Calculated properties

Mg4ZnSn3 (space group #123) by PBEsol → mean density of states in a window of roughly ±0.2 eV centred on EF 0.409 states/eV per atom
Ag2AsS3 (space group #8), S-site Cl (next to 2 Ag and 2 As), substitution level 1/15 by r2SCAN → a 7.398 Å, b 11.52 Å, c-axis lattice parameter 4.402 Å, ⟨d⟩ from the doped site to its 4 NNs 2.910 Å, relative variation of the volume per atom 3.380 %
Cd4Sn5GeO16 (space group #2), neutral O vacancy (site 2 of 8), 52-atom supercell, elemental reference states by HSE06 → E_form 3.61 eV
Ru2RhCoAl4 (space group #160) by PBEsol → C33 386.6 GPa, C44 114.2 GPa, Poisson's ratio from the Hill-averaged bulk and shear moduli 0.260, polycrystalline longitudinal sound velocity 6.941 km s⁻¹, vt (polycrystal) 3.953 km s⁻¹, Debye temperature (elastic) 560.4 K
gamma-FeSi2, (110) surface, 5.7 Å thick film by r²SCAN+rVV10 (remark: doubtful: it includes the strain energy of another functional's geometry) → E_surf 1.90 J m⁻²
Pt2Cu (space group Cmcm), (001) surface, 9.7 Å film by MEAM (force field) → E_surf 2.09 J m⁻²
Mg3TiZn8 (space group P3m1), In substituting for Mg (next to 4 Mg and 12 Zn), 1 in 9 by r2SCAN → a 5.101 Å, c-axis lattice parameter 8.365 Å, ⟨d⟩ from the doped site to its 16 NNs 3.068 Å, relative variation of the volume per atom 0.583 %
Pb4Sn3Se7 (space group #12), Pb-site Na (site 2 of 2), substitution level 1/12 by r2SCAN → computed widest band gap in the vicinity of the Fermi level 0.296 eV, computed HOMO-LUMO energy gap ΔEHL 0.000 eV
YAgTe2 (space group #113) by DD-r²SCANH → computed band gap 1.54 eV
Hf4ZnGaN2 (space group P-6m2), neutral Hf vacancy (site 2 of 2), 32-atom cell, from the pure elements by PBEsol → E_form 3.53 eV
CuGa2Te4, (101) surface slab, ~10 Å thick, indexed on the ordered crystal's axes by HSE06 → electron work function 5.35 eV
ScAlSe2Te (space group Imm2) by HSE06 → cell volume per atom 25.6 Å^3/atom
In3GaScAlP6 (space group #5) by r2SCAN → formation energy per atom -0.56 eV/atom
BaGaAlSeS3 (space group #39) by r2SCAN → formation energy per atom -1.52 eV/atom
NbVMo3 (space group Cmcm), (001) surface, 6.6 Å film by r2SCAN → mean density of states in a window of roughly ±0.2 eV centred on EF 1.031 states/eV per atom
Sc2AsPO8 (space group #38) by r2SCAN → B0 93 GPa